formula & space group & case & expt. & functional & result \\
\hline
Ti17O32 & C2/m & - & - & r2SCAN & formation energy -3.28 eV/atom \\
Mn5Al8 & C2/m & - & Mn5Al8 (R3m): formation enthalpy -40.8 kcal/mol, or -0.136 eV/atom (298 K) & r2SCAN & formation energy -0.27 eV/atom \\
Be2AlCN & P63cm & - & - & r2SCAN & density 2.86 g/cm³; energy above competing phases 110 meV/atom; cohesive energy 5.43 eV/atom \\
Al2PuN3 & Cmc21 & - & - & r2SCAN & largest atomic moment 4.38 μB; magnetisation 0.76 T; lead of parallel spins over the best other order 4 meV per magnetic atom \\
BiAuS2 & P3121 & (0001) surface & - & the study of adsorption in HSE06+D4 (starting from r2SCAN+rVV10's structures) & adsorption energy of O by HSE06+D4 1.70 eV; adsorption energy of S by HSE06+D4 0.37 eV; adsorption energy of O less that of S by HSE06+D4 1.33 eV \\
antifluorite dipotassium monoxide & - & - & - & r2SCAN+rVV10 & bulk modulus 34 GPa \\
HfRuTe & F-43m & - & - & HSE06 & calculated least direct gap 0.75 eV \\
monoclinic Cu2SiS3 & Cc & (010) surface, slab: large & - & the study of adsorption in HSE06+D4 (starting from r2SCAN's structures) & adsorption energy of H by HSE06+D4 -0.81 eV \\